DFT results

4H-SiC (space group P63mc), Be on Si's site, 4H polytype, charge 0, spin 1, on the hexagonal site of Si, about Cs symmetry, nucleus: Si with 4 C at 1.87 to 1.89 Å, 1.87 Å from the atom with the most spin, mean of 2 alike by PBEsol on HSE06 geometries (remark: the isotropic part lacks core polarization) => isotropic ²⁹Si hyperfine coupling a 6.92 MHz, axial ²⁹Si hyperfine coupling b (A∥ = a + 2b) 0.12 MHz